Computed values

formula; symmetry; case; method; DOS near E_F (about ±0.2 eV) [states/eV per atom]
rhombohedral Ta2Zn2C; R-3m; constrained to the Ta2Au2C lattice; r2SCAN+SOC; 0.412